Computed values

Task: estimate the r2SCAN+D4 result for the (010) surface of orthorhombic BrNSi (Pca21).
Answer: ionization energy 6.85 eV